Simulation summary

a (101̄1)-oriented Ir1 Ru3 Y2 surface (space group No. 194) (terminated by half a layer of Ir, with YRu beneath) was studied in r2SCAN meta-GGA, where its WF equals 3.28 eV.
a (1 0 3)-oriented Ag1 Mg2 Sc2 surface (space group No. 139) (Ag-terminated, with Sc beneath) was studied in r2SCAN meta-GGA, where its WF equals 3.86 eV.
a (0 0 1)-oriented Ge3 Pd1 Sr1 surface (space group No. 107) (Sr-terminated, with Ge beneath) was studied in r2SCAN meta-GGA, where its WF equals 2.30 eV.
a (101̄1)-oriented Co3 S2 Sn2 surface (space group No. 166) (terminated by half a layer of CoSn, with S beneath) was studied in r2SCAN meta-GGA, where its WF equals 4.61 eV.
Within r2SCAN meta-GGA, a (1 0 1)-oriented Cu1 Sb2 Ti5 surface (space group No. 140) (Ti-terminated, with Sb beneath) is found to have a WF of 3.77 eV.
The (10-11) surface of TiTaC2 (space group R-3m) (ending in C over Ta) was studied in r2SCAN meta-GGA, where its WF equals 5.31 eV.
a (0 1 0)-oriented In3 Se2 surface (space group No. 43) (terminated by half a layer of In, with Se beneath) was studied in r2SCAN+rVV10, where its WF equals 4.56 eV.
Within r2SCAN meta-GGA, a (1 0 0)-oriented C15 ScCo₂ surface (Sc-terminated, with 2 Co beneath) is found to have a WF of 3.17 eV.
a (1 0 0)-oriented marcasite iron ditelluride surface (terminated by half a layer of Fe, with Te beneath) was studied in r2SCAN meta-GGA, where its WF equals 4.54 eV.
Within r2SCAN meta-GGA, the (010) surface of BaSi (space group Cmcm) (ending in Ba over Si) is found to have a WF of 1.52 eV.
Within r2SCAN meta-GGA, a (0 0 1)-oriented Ge2 Ru2 Tb1 surface (space group No. 139) (terminated by half a layer of Tb, with Ge beneath) is found to have a WF of 2.67 eV.
a (1 3 1)-oriented Al3 Hf1 Ni1 Rh2 Zr2 surface (space group No. 38) (NiAl-terminated, with Zr beneath) was studied in r2SCAN meta-GGA, where its WF equals 4.33 eV.